[SevenNet-l3i5 (machine-learned potential)] ordered In0.125Al0.875N [Cm], neutral aluminum monovacancy (site 2 of 5), 32-atom host supercell, chemical potentials taken from the elemental phases: formation energy = 8.84 eV
[HISS] scandium nickel carbide (ScNiC2), (100)-oriented film, about 8 Å thick, with iron in place of the outermost nickel (remark: doubtful): E_vac − EF = 3.67 eV
[PBEsol] La2RhAu3Zn4 [P-4m2], neutral Rh-on-Au antisite (5-fold site), 30-atom cell: DOS within ~0.4 eV of EF = 0.576 states/eV per atom
[PBEsol] zirconium nickel silicide (Zr2NiSi2) [C2/m], (010) face, 3.9 Å thick layer: E_vac − EF = 4.22 eV